DFT results

| formula | space group | case | theory | result |
|---|---|---|---|---|
| SnNiSb$_{2}$ | P3m1 | - | MACE-MPA-0 (machine-learned potential) | elastic stiffness c44 8.30 GPa; Poisson's ratio ν$_{H}$ in the Hill approximation 0.386; v$_{L}$ (polycrystal) 3.340 km/s; polycrystalline transverse sound velocity 1.437 km/s; θ$_{D}$ from elastic constants 157.6 K |
| Al$_{2}$Co$_{2}$SiGe | P4/nmm | 2/2 SL | PET-OMat-S (machine-learned potential) | elastic stiffness c44 61.11 GPa; Poisson's ratio ν$_{H}$ in the Hill approximation 0.280; v$_{L}$ (polycrystal) 6.455 km/s; polycrystalline transverse sound velocity 3.568 km/s; θ$_{D}$ from elastic constants 493.0 K |
| Lu$_{2}$La$_{2}$Si$_{2}$O | I4/mmm | - | SevenNet-l3i5 (machine-learned potential) | elastic stiffness c44 24.96 GPa; ω$_{max}$(Γ) of the simulation cell 263.1 cm-1; Poisson's ratio ν$_{H}$ in the Hill approximation 0.339; v$_{L}$ (polycrystal) 4.368 km/s; polycrystalline transverse sound velocity 2.157 km/s; θ$_{D}$ from elastic constants 253.4 K |
| Mn$_{3}$Ti$_{3}$O | P-31m | 2/2 SL | MACE-MPA-0 (machine-learned potential) | elastic stiffness c44 42.09 GPa; Poisson's ratio ν$_{H}$ in the Hill approximation 0.354; v$_{L}$ (polycrystal) 5.250 km/s; polycrystalline transverse sound velocity 2.495 km/s; θ$_{D}$ from elastic constants 333.5 K |
| HP3-SiS$_{2}$ | - | - | PET-OMat-S (machine-learned potential) | elastic stiffness c44 27.81 GPa; Poisson's ratio ν$_{H}$ in the Hill approximation 0.205; v$_{L}$ (polycrystal) 4.631 km/s; polycrystalline transverse sound velocity 2.820 km/s; θ$_{D}$ from elastic constants 324.9 K |
| In$_{2}$Co | P4/mmm | - | SevenNet-0 (machine-learned potential) | elastic stiffness c44 15.43 GPa; ω$_{max}$(Γ) of the simulation cell 205.7 cm-1; Poisson's ratio ν$_{H}$ in the Hill approximation 0.387; v$_{L}$ (polycrystal) 3.941 km/s; polycrystalline transverse sound velocity 1.690 km/s; θ$_{D}$ from elastic constants 210.4 K |
| NiRhSrSb$_{2}$ | P4/nmm | - | SevenNet-l3i5 (machine-learned potential) | elastic stiffness c44 23.84 GPa; Poisson's ratio ν$_{H}$ in the Hill approximation 0.373; v$_{L}$ (polycrystal) 3.948 km/s; polycrystalline transverse sound velocity 1.778 km/s; θ$_{D}$ from elastic constants 213.9 K |
| Nb$_{2}$TaGe$_{2}$ | P4/mbm | - | PET-MAD-S 1.6 (machine-learned potential) | elastic stiffness c44 98.43 GPa; ω$_{max}$(Γ) of the simulation cell 268.3 cm-1; Poisson's ratio ν$_{H}$ in the Hill approximation 0.286; v$_{L}$ (polycrystal) 5.179 km/s; polycrystalline transverse sound velocity 2.837 km/s; θ$_{D}$ from elastic constants 369.4 K |